DFT results

Q: What does rev-vdW-DF2 give for subsurface fluorine occupying an interstitial position in Si-terminated ZrSi2(021) (axes c < a < b, the most weakly bound atom of an adsorbed layer of 9.8 F atoms/nm² (6 per cell), with the others left on the surface, most stable site up to 2.58 Å deep) (remark: metastable, as a structure with a displaced host atom lies lower)?
A: The largest displacement of a host atom (in the cell, from all its F atoms together) is 0.82 Å and the strain energy of the host lattice (in the cell, from all its F atoms together) is 3.87 eV.

Task: estimate the rev-vdW-DF2 result for interstitial fluorine in the subsurface region of stepped Rh(211) (F coverage of 1.4 atoms/nm², most favorable site at most 2.15 Å beneath the surface) (remark: a host atom moved far off its site).
Answer: largest displacement of a host atom 1.46 Å and strain energy of the host lattice 1.93 eV

Q: What does rev-vdW-DF2 give for subsurface interstitial P under the Ru(10-11) surface (1.5 P atoms/nm², most stable site 2.15 to 4.3 Å deep) (remark: metastable, as a structure with a displaced host atom lies over 1 eV lower)?
A: The largest displacement of a host atom is 0.37 Å and the strain energy of the host lattice is 3.01 eV.

Task: estimate the rev-vdW-DF2 result for the first-order saddle point for N diffusion into the ferromagnetic Co(0001) surface (weakest-bound N_ads of 2 per cell (4.2 atoms nm⁻²), between its minimum-energy sites on the surface and in the first 2.15 Å below, coadsorbates staying on the surface).
Answer: largest displacement of a host atom (in the cell, from all its N atoms together) 0.31 Å and strain energy of the host lattice (in the cell, from all its N atoms together) 1.13 eV

Task: estimate the rev-vdW-DF2 result for the transition state for diffusion of N into the Sc-terminated ScSi(010) surface (axes c < a < b, 1.7 N atoms/nm², between its most stable site up to 2.15 Å deep and that 2.15 to 4.3 Å deep).
Answer: largest displacement of a host atom 0.34 Å and strain energy of the host lattice 0.47 eV

Task: estimate the rev-vdW-DF2 result for the TS for inward diffusion of H at Mo(111) (weakest-bound H_ads of 8 per cell (15.5 atoms nm⁻²), between its minimum-energy sites on the surface and in the first 2.15 Å below, coadsorbates staying on the surface).
Answer: largest displacement of a host atom (in the cell, from all its H atoms together) 0.27 Å and strain energy of the host lattice (in the cell, from all its H atoms together) 0.89 eV

Q: What does rev-vdW-DF2 give for the transition state for diffusion of O into the N-terminated ε-TaN(10-11) surface (the least strongly bound of 9.5 O/nm² adsorbed atoms (8 per cell), the others staying on the surface, on the path between its preferred site in the top 2.15 Å and its preferred site 2.15 to 4.3 Å below the surface) (remark: the layer reconstructs the surface, and other reconstructions may be lower; a whole plane shifted sideways, so it may depend on the slab's size; the saddle leads to a state with a displaced host atom)?
A: The largest displacement of a host atom (in the cell, from all its O atoms together) is 2.00 Å and the strain energy of the host lattice (in the cell, from all its O atoms together) is 14.59 eV.

Q: What does rev-vdW-DF2 give for subsurface B_i at the Ni-terminated δ-Ni2Si(100) surface (cell convention b < a < c, B, 1.9 nm⁻², most stable site with depth d ≤ 2.15 Å)?
A: The largest displacement of a host atom is 1.02 Å and the strain energy of the host lattice is 0.61 eV.

Task: estimate the rev-vdW-DF2 result for the saddle point for N migration into the Al-terminated (100) surface of NiAl (weakest-bound N_ads of 3 per cell (4.5 atoms nm⁻²), between its minimum-energy sites on the surface and in the first 2.15 Å below, coadsorbates staying on the surface).
Answer: largest displacement of a host atom (in the cell, from all its N atoms together) 0.87 Å and strain energy of the host lattice (in the cell, from all its N atoms together) 1.29 eV